Calculated properties

[PBE] orthorhombic As₄Ca₃In₂ [Pnnm, orthorhombic], (001) slab, 8.7 Å film: electron affinity (EA) = 3.60 eV
[PBEsol] monoclinic CoIr₄NiPt₂Si₈ [Cm, monoclinic]: density of states within about 0.4 eV of the Fermi energy = 0.222 states/eV per atom, alloy formation enthalpy from the Pm parent compounds Ir₂PtNiSi₄ and Ir₂PtCoSi₄ = -8.279 meV atom⁻¹
[HSE03] In4PAsSb2 [P3m1], neutral Sb-on-As antisite, under -0.75% of biaxial strain in the (0001) plane (on the ordered crystal's own axes), 32-atom cell: calculated ε(lowest unoccupied) − ε(highest occupied) = 0.000 eV
[PET-OMAD-S (machine-learned potential)] hexagonal CaCu₄Pt [P6̄m2, hexagonal]: VRH shear modulus G = 49.50 GPa, Young's modulus (Voigt–Reuss–Hill average) = 129.8 GPa, max. Γ phonon freq. (computed cell) = 262.3 cm^-1, alloy formation enthalpy from the P6/mmm parent compounds CaCu₅ and CaPt₅ = -102.3 meV atom⁻¹, Poisson's ratio (Voigt–Reuss–Hill average) = 0.311, polycrystalline longitudinal elastic wave velocity vl = 4.487 km/s
[PBEsol] orthorhombic Si₄TaTi [Amm2, orthorhombic], (010) slab, 7.1 Å film: average nearest-neighbour interatomic distance = 2.466 Å, slab thickness between the outermost nuclei = 5.804 Å, minimum nearest-neighbour distance = 2.367 Å
[PBEsol] Mg2CdZn2O5 [R3m], Fe substituting for Zn (site 2 of 2), 25% Fe (remark: doubtful: the moment doesn't fit the electron count, so bands are partly filled on this k-mesh): calculated ε(lowest unoccupied) − ε(highest occupied) = 0.000 eV
[LDA] tetragonal ordered PbS₀.₅Se₀.₅ [P4/nmm, tetragonal], neutral Cu in an interstitial position, 32-atom cell, from the pure elements (remark: doubtful: it includes the strain energy of another functional's geometry): energy of formation = 1.31 eV
[PBEsol] orthorhombic Ge₂NiPd [Pmn2₁, orthorhombic], (100) slab, 3.5 Å film: surface energy σ = 1.30 J m⁻²